Simulation summary

Formula & Symmetry & Case & Theory & Calculated bandgap energy [eV] & measured \\
\hline
GaAgS2 & P3m1 & - & GW (G₀W₀@HSE06) & 2.08 & GaAgS2 (I-42d): band gap 2.7 eV \\
GaRhHf & Pnma & - & PBEsol+DMFT & 0.00 & - \\
WSi2 & Pnma & (001) in-plane biaxial strain of +0.8% & PBEsol & 0.00 & WSi2 (hexagonal, P6222): band gap 0.4 eV (film, thermal gap from intrinsic region above 800 K, metastable phase, sheet resistivity vs temperature) \\
VInMg2O6 & R3 & - & DSH & 4.20 & - \\
Al2GaS3 & C2/m & - & rev-vdW-DF2 & 1.79 & - \\
NaCuBi2O2S2 & P-4m2 & - & evGW0@r2SCAN & 1.49 & - \\
Al5GaN5As & P1 & -1.2% biaxial strain in the (001) plane & HSE06 & 1.91 & - \\
ZnCd7SeTe7 & R3m & (0001) in-plane biaxial strain of +2% & PBEsol & 0.39 & - \\
WMoV4Ti2Ge4 & Cm & at the lattice parameters of Ti2V4MoWSi4 & HSE06 & 0.00 & - \\
Si5Te6 & C2/m & at the lattice parameters of Si5Se6 & HSE06 & 0.00 & - \\
Sn3Mg4 & Immm & 0.5 GPa & r2SCAN & 0.00 & - \\
ZnRu4Mo3 & R-3m & - & N12 & 0.00 & - \\